| compound | system | method | highest occupied level of the slab (before the step, relative to vacuum) [eV] | lowest unoccupied level of the slab (before the step, relative to vacuum) [eV] |
|---|---|---|---|---|
| α-cristobalite SiO₂(101) surface with 4.9 single silanols/nm² | etch step (*O)3Si(CH3) + HF(g) + H2O(g) → (*O)3SiF + CH4(g) + H2O(g) (HF replacing CH3, with H2O as the proton's relay), 1.63 nm² surface cell | r2SCAN+rVV10 | -7.98 | -1.35 |